monoclinic HfO₂ (P21/c) alloyed with Y and Ta at 3.12% and 3.12% of the metal sites, respectively, stress-free, one quasi-random Hf30YTaO64 cell by DFT (r2SCAN) (remark: not checked against measurements) → energy relative to the polar orthorhombic Pca2_1 phase -57.8 meV per formula unit
tetragonal P42/nmc Hf₀.₅Zr₀.₅O₂ co-doped with Sc on 6.25% of cation sites and F on 3.12% of anion sites, stress-free, one quasi-random Hf15Zr15Sc2O62F2 cell by DFT-PBEsol (remark: the same calculation in r2SCAN+rVV10 missed its lab check) → energy relative to the polar orthorhombic Pca2_1 phase 53.3 meV per formula unit
Pbca ZrO₂ doped with 3.12% Sn on the cation sublattice plus 1.56% uncompensated vacancies on the O sublattice, stress-free, one quasi-random Zr31SnO63 cell by DFT (LDA) (remark: not checked against measurements) → energy relative to the polar orthorhombic Pca2_1 phase -8.8 meV per formula unit
tin-doped Hf₀.₅Zr₀.₅O₂, monoclinic P21/c polymorph, 6.25% cation-site doping, stress-free, one quasi-random Hf15Zr15Sn2O64 cell by DFT (r2SCAN) (remark: not checked against measurements) → energy relative to the polar orthorhombic Pca2_1 phase -50.9 meV per formula unit
monoclinic (P21/c) ZrO2 with Al on 3.12% of the cation sites, Y on 3.12% of the cation sites and compensating vacancies on 1.56% of the O sites, stress-free, one quasi-random Zr30AlYO63 cell by DFT-PBEsol (remark: not checked against measurements) → energy relative to the polar orthorhombic Pca2_1 phase -49.0 meV per formula unit
antipolar orthorhombic (Pbca) ZrO2 with Y on 12.5% of the cation sites and compensating vacancies on 3.12% of the O sites, with the dopants filling adjacent cation planes in turn, normal to the polar phase's c axis, stress-free, Zr28Y4O62 cell by DFT (r2SCAN) (remark: not checked against measurements; the polar phase is strongly distorted) → energy relative to the polar orthorhombic Pca2_1 phase -1.4 meV per formula unit
monoclinic (P21/c) ZrO₂ with Ga on 6.25% of cation sites and F on 3.12% of anion sites, stress-free, one quasi-random Zr30Ga2O62F2 cell by DFT (LDA) (remark: not checked against measurements) → energy relative to the polar orthorhombic Pca2_1 phase -28.8 meV per formula unit
tellurium-doped ZrO₂, monoclinic P21/c polymorph, 6.25% cation-site doping, stress-free, one quasi-random Zr30Te2O64 cell by HSE06 on r2SCAN+rVV10 geometries (remark: not checked against measurements) → energy relative to the polar orthorhombic Pca2_1 phase -67.1 meV per formula unit
antipolar Pbca phase of HfO₂ with Co substituted on 9.38% of the cation sites and 4.69% of the O sites vacant for charge compensation, stress-free, one quasi-random Hf29Co3O61 cell by DFT-PBEsol (remark: not checked against measurements) → energy relative to the polar orthorhombic Pca2_1 phase -16.7 meV per formula unit
antipolar Pbca phase of Hf₀.₅Zr₀.₅O₂ with Sm substituted on 6.25% of the cation sites and 1.56% of the O sites vacant for charge compensation, stress-free, one quasi-random Hf15Zr15Sm2O63 cell by HSE06 on r2SCAN+rVV10 geometries (remark: not checked against measurements) → energy relative to the polar orthorhombic Pca2_1 phase -5.4 meV per formula unit
tetragonal P42/nmc ZrO₂ co-doped with Ta on 3.12% of cation sites and N on 1.56% of anion sites, stress-free, one quasi-random Zr31TaO63N cell by r2SCAN+rVV10 (remark: this method missed its lab check) → energy relative to the polar orthorhombic Pca2_1 phase 28.5 meV per formula unit
antipolar orthorhombic (Pbca) Hf₀.₅Zr₀.₅O₂ doped with 18.8 cat.% Ti, stress-free, one quasi-random Hf13Zr13Ti6O64 cell by DFT-PBEsol (remark: not checked against measurements) → energy relative to the polar orthorhombic Pca2_1 phase -5.4 meV per formula unit
antipolar Pbca phase of HfO₂ with In substituted on 18.8% of the cation sites and 4.69% of the O sites vacant for charge compensation, stress-free, one quasi-random Hf26In6O61 cell by DFT (LDA) (remark: not checked against measurements) → energy relative to the polar orthorhombic Pca2_1 phase -2.5 meV per formula unit
antipolar Pbca phase of ZrO₂ with In substituted on 12.5% of the cation sites and 3.12% of the O sites vacant for charge compensation, stress-free, one quasi-random Zr28In4O62 cell by DFT (r2SCAN) (remark: not checked against measurements) → energy relative to the polar orthorhombic Pca2_1 phase -4.7 meV per formula unit
monoclinic HfO₂ (P21/c) alloyed with La and Mo at 12.5% and 6.25% of the metal sites, respectively, stress-free, one quasi-random Hf26La4Mo2O64 cell by HSE06 on r2SCAN+rVV10 geometries (remark: not checked against measurements; the monoclinic phase is strongly distorted) → energy relative to the polar orthorhombic Pca2_1 phase -51.5 meV per formula unit
monoclinic (P21/c) ZrO2 with Ge on 12.5% of the cation sites, with the dopants clustered on neighbouring sites, stress-free, Zr28Ge4O64 cell by DFT-PBEsol (remark: not checked against measurements; the monoclinic phase is strongly distorted) → energy relative to the polar orthorhombic Pca2_1 phase -22.3 meV per formula unit